We ran BLYP on a sheet of NbWTe4 (+3% biaxial strain in its plane) and found that its work function is 4.72 eV.
We ran DFT-PBEsol on AgZr$_{2}$ [I4/mmm] and found that its lattice parameter a is 3.219 Å, its c-axis length is 11.92 Å, its calculated density is 7.809 g/cm^3 and its mean NN distance is 2.988 Å. In the lab, AgZr2 (I4/mmm) shows a = 3.253 Å (C11b).